formula, system, method, remark, result
polar orthorhombic (space group No. 29) Hf0.5Zr0.5O2 co-substituted with Al (6.25% of cation sites) and Ce (3.12% of cation sites) plus compensating O-site vacancies (1.56% of O sites), "zero stress, single Zr15Hf14Al2CeO63 SQS, single domain, axis 1 ∥ long axis, axis 3 ∥ P (fluorite reference)", r2SCAN, not checked against measurements, piezoelectric constant e33 -1.55 C/m²; piezoelectric constant e31 -1.70 C/m²; piezoelectric constant e32 -1.54 C/m²; piezoelectric constant e15 -0.26 C/m²; piezoelectric constant e24 0.72 C/m²
"vacancy-compensated Gd-doped Pca2₁ ZrO2, Gd on 6.25% of cation sites and vacancies on 1.56% of O sites", "biaxially strained (+3%) (001) film, one Zr30Gd2O63 special quasi-random supercell, monodomain state, direction 1 the long axis and direction 3 the polar axis, with P measured from fluorite", r2SCAN, not checked against measurements, piezoelectric constant e33 -2.15 C/m²; piezoelectric constant e31 -3.99 C/m²; piezoelectric constant e32 -2.49 C/m²; piezoelectric constant e15 -0.63 C/m²; piezoelectric constant e24 0.50 C/m²
"polar o-phase Hf0.5Zr0.5O2 (Pca2_1) doped with La on 6.25% of cation sites, with 1.56% of the O sites vacant for charge compensation and a further 1.56% vacant uncompensated", "zero stress, single Hf15Zr15La2O62 SQS, single domain, axis 1 ∥ long axis, axis 3 ∥ P (fluorite reference)", r2SCAN+rVV10, "not checked against measurements; the gap is narrow, which makes responses unsure", piezoelectric constant e33 -1.64 C/m²; piezoelectric constant e31 -1.56 C/m²; piezoelectric constant e32 -1.77 C/m²; piezoelectric constant e15 -0.26 C/m²; piezoelectric constant e24 0.59 C/m²
wurtzite-type AlN with magnesium substituted on 16.7% and zirconium on 16.7% of the cation sites, "(0001) film, -2% epitaxial strain, one Al32Mg8Zr8N48 SQS supercell, single-domain state", r2SCAN, not checked against measurements, "piezoelectric constant e33 1.74 C/m²; piezoelectric constant e31 -0.73 C/m²; piezoelectric constant e15 -0.46 C/m²; piezoelectric constant e31,f of a clamped film -1.47 C/m²"